Calculated properties

crystal & symmetry & system & functional & remark & result \\
\hline
ZrZn2Sb & I-4m2 & - & MACE-MPA-0 (machine-learned potential) & - & volume 18.5 Å3/atom \\
Nb$_{2}$ZnC & P6$_{3}$/mmc & +2% biaxial strain in the (10-10) plane & r2SCAN+rVV10 & - & volume 14.8 Å3/atom \\
CdZn$_{4}$Al$_{2}$ & C2/m & - & r²SCAN & - & frequency of the lowest Γ-point optical mode (negative values denote imaginary frequencies) 34.95 cm^-1 \\
MgPb$_{3}$O$_{4}$ & P-43m & - & PBEsol+D3 & - & calculated minimum direct band gap 1.228 eV \\
2H-YCuO2 & P63/mmc & -0.8% biaxial strain in the (10-10) plane & r²SCAN & - & E$_{strained}$ − E$_{unstrained}$ 1.802 meV/atom; ⟨σ$_{∥}$⟩ (tension positive) -2.156 GPa \\
Co2AlSi & P4/mmm & - & HSE12s & - & magnetic moment 0.44 Bohr magnetons per atom \\
Al$_{5}$N$_{2}$SbP$_{2}$ & Cm & - & r2SCAN+D4 & - & density of states within about 0.4 eV of the Fermi energy 0.092 states/eV per atom \\
IrRh$_{2}$Al$_{3}$ & P4/mmm & - & r²SCAN & - & frequency of the lowest Γ-point optical mode (negative values denote imaginary frequencies) 104.6 cm^-1 \\
HfTi2Ru3Al6 & Imm2 & - & PBEsol0 & - & calculated minimum direct band gap 1.371 eV \\
inverse Heusler Mn2CoSi & F-43m & - & HISS & doubtful & volume 12.8 Å3/atom \\
RuNO$_{2}$F$_{6}$ & Cmmm & - & HSE06+D3(BJ) & - & frequency of the lowest Γ-point optical mode (negative values denote imaginary frequencies) 19.21 cm^-1 \\
NiZnGa & Amm2 & - & r²SCAN & - & formation enthalpy -0.28 eV/atom \\
In4NP2As & Amm2 & - & PBEsol & - & volume 23.3 Å3/atom \\
CsLiAu$_{2}$F$_{8}$ & Imm2 & - & HSE06 & - & frequency of the lowest Γ-point optical mode (negative values denote imaginary frequencies) -190.6 cm^-1 \\
ordered CdS$_{0.25}$Se$_{0.25}$Te$_{0.5}$ & R3m, #160 & +1% biaxial strain in the (0001) plane & DSH+SOC & - & calculated minimum direct band gap 0.954 eV \\
LiCo$_{2}$Si & Fm-3m & on the lattice of LiRh2Si & AM05 & - & magnetic moment 0.00 Bohr magnetons per atom \\
La$_{2}$AlTe & P4/mmm & - & PBEsol & without LO-TO splitting & highest Γ-point phonon frequency 199 cm^-1 \\
BaAlSn & P-6m2 & - & HSE06 & - & frequency of the lowest Γ-point optical mode (negative values denote imaginary frequencies) -31.24 cm^-1 \\
NbPO$_{5}$ & P4/nmm & +0.8% biaxial strain in the (100) plane & r2SCAN+D3(BJ)-ATM & - & E$_{strained}$ − E$_{unstrained}$ 1.202 meV/atom; ⟨σ$_{∥}$⟩ (tension positive) 1.961 GPa \\
In3Ga5P2As6 & R3m & - & r²SCAN & - & volume 24.2 Å3/atom \\
ZrTiNb$_{2}$N$_{2}$ & Pm & on the lattice of ZrTiMo2N2 & HSE06 & - & density of states within about 0.2 eV of the Fermi energy 0.240 states/eV per atom \\
Mn2FeZn & F-43m & - & PET-OMat-S (machine-learned potential) & - & volume 11.7 Å3/atom \\
Rb$_{2}$KTlI$_{4}$ & P2/m & -1.2% uniaxial strain along [100] & r²SCAN & - & frequency of the lowest Γ-point optical mode (negative values denote imaginary frequencies) 22.84 cm^-1; direction-averaged optical dielectric constant 3.134; n$_{avg}$ (long-wavelength limit, mean over directions) 1.770 \\
Au$_{2}$Ga$_{2}$SSe$_{3}$ & C2 & - & HSEsol & - & calculated minimum direct band gap 1.155 eV; directional harmonic mean hole mass ⟨1/m$_{h}$*⟩⁻¹ 0.306 m0 \\